Computed values

When n-type conduction in wurtzite BeSe (#186) is calculated with HSE06 + SOC, the highest power factor normalised by the relaxation time at room temperature with a Seebeck coefficient of magnitude no less than 100 microvolts per K is 46 ×10¹⁰ W/(m K² s).
We ran r²SCAN + SOC on n-type conduction in CdAlSbTe (#160) and found that its maximum PF/τ at room temperature is 13 ×10¹⁰ W/(m K² s), its maximum PF/τ at 600 K is 51 ×10¹⁰ W/(m K² s) and its maximum PF/τ at 900 K is 100 ×10¹⁰ W/(m K² s).
We ran r²SCAN + SOC on n-type conduction in CaLaON (#123) (remark: The undoped crystal's own electrons and holes change the coefficient by 10 μV/K or more up to 10¹⁹ per cm³ at 600 K and up to 10¹⁹ at 900 K, and the second set's often at heavier doping and lower temperature too. Those values hang on the gap, and on giving electrons and holes the same relaxation time. r2SCAN usually makes a gap too narrow. HSE06 gives these bands a gap of 0.90 eV) and found that its maximum PF/τ at room temperature is 6.3 ×10¹⁰ W/(m K² s), its maximum PF/τ at 600 K is 22 ×10¹⁰ W/(m K² s) and its maximum PF/τ at 900 K is 45 ×10¹⁰ W/(m K² s).
When electrons in SrSb2O4 (C2/m) is calculated with HSE06 + SOC, the highest power factor normalised by the relaxation time at room temperature with a Seebeck coefficient of magnitude no less than 100 microvolts per K is 9.7 ×10¹⁰ W/(m K² s).
We ran r²SCAN + SOC on n-type conduction in SrTe3O8 (#84) and found that its maximum PF/τ at room temperature is 11 ×10¹⁰ W/(m K² s), its maximum PF/τ at 600 K is 33 ×10¹⁰ W/(m K² s) and its maximum PF/τ at 900 K is 54 ×10¹⁰ W/(m K² s).
When hole transport in Ca3P3N7 (#13) is calculated with r²SCAN + SOC, the maximum PF/τ at room temperature is 15 ×10¹⁰ W/(m K² s), the maximum PF/τ at 600 K is 27 ×10¹⁰ W/(m K² s) and the maximum PF/τ at 900 K is 33 ×10¹⁰ W/(m K² s).
We ran r²SCAN + SOC on electrons in BaSi(AsO4)2 (C2/m) and found that its maximum PF/τ at room temperature is 2.9 ×10¹⁰ W/(m K² s), its maximum PF/τ at 600 K is 7.9 ×10¹⁰ W/(m K² s) and its maximum PF/τ at 900 K is 14 ×10¹⁰ W/(m K² s).
We ran r²SCAN + SOC on hole transport in CsCd(NO2)3 (#146) and found that its maximum PF/τ at room temperature is 25 ×10¹⁰ W/(m K² s), its maximum PF/τ at 600 K is 43 ×10¹⁰ W/(m K² s) and its maximum PF/τ at 900 K is 56 ×10¹⁰ W/(m K² s).
When hole transport in ordered CdSe0.5S0.5 (#122) is calculated with r²SCAN + SOC, the maximum PF/τ at room temperature is 11 ×10¹⁰ W/(m K² s), the maximum PF/τ at 600 K is 35 ×10¹⁰ W/(m K² s) and the maximum PF/τ at 900 K is 62 ×10¹⁰ W/(m K² s).
When hole transport in wolframite-type ScNbO4 is calculated with r²SCAN + SOC, the maximum PF/τ at room temperature is 24 ×10¹⁰ W/(m K² s), the maximum PF/τ at 600 K is 41 ×10¹⁰ W/(m K² s) and the maximum PF/τ at 900 K is 47 ×10¹⁰ W/(m K² s).
When n-type conduction in SrO2 (#139) is calculated with r²SCAN + SOC, the highest power factor normalised by the relaxation time at room temperature with a Seebeck coefficient of magnitude no less than 100 microvolts per K is 4.4 ×10¹⁰ W/(m K² s).
When holes in InGaN2 (Pmc21) is calculated with HSE06 + SOC, the maximum PF/τ at room temperature is 10 ×10¹⁰ W/(m K² s), the maximum PF/τ at 600 K is 32 ×10¹⁰ W/(m K² s) and the maximum PF/τ at 900 K is 56 ×10¹⁰ W/(m K² s).
When hole transport in Ba2MgP2 (#72) is calculated with r²SCAN + SOC (remark: The undoped crystal's own electrons and holes change the coefficient by 10 μV/K or more up to 10¹⁸ per cm³ at 900 K, and the second set's often at heavier doping and lower temperature too. Those values hang on the gap, and on giving electrons and holes the same relaxation time. r2SCAN usually makes a gap too narrow. HSE06 gives these bands a gap of 1.27 eV), the highest power factor normalised by the relaxation time at room temperature with a Seebeck coefficient of magnitude no less than 100 microvolts per K is 10 ×10¹⁰ W/(m K² s).
When n-type conduction in Ca3Al3SbSi2O14 (#150) is calculated with HSE06 + SOC, the maximum PF/τ at room temperature is 2.9 ×10¹⁰ W/(m K² s), the maximum PF/τ at 600 K is 7.8 ×10¹⁰ W/(m K² s) and the maximum PF/τ at 900 K is 13 ×10¹⁰ W/(m K² s).
When n-type conduction in ordered Sr0.5Ca0.5SnTe2 (#10) is calculated with r²SCAN + SOC, the maximum PF/τ at room temperature is 8.6 ×10¹⁰ W/(m K² s), the maximum PF/τ at 600 K is 30 ×10¹⁰ W/(m K² s) and the maximum PF/τ at 900 K is 57 ×10¹⁰ W/(m K² s).
When holes in In2SbP (I-42d) is calculated with HSE06 + SOC, the maximum PF/τ at room temperature is 5.3 ×10¹⁰ W/(m K² s), the maximum PF/τ at 600 K is 21 ×10¹⁰ W/(m K² s) and the maximum PF/τ at 900 K is 42 ×10¹⁰ W/(m K² s).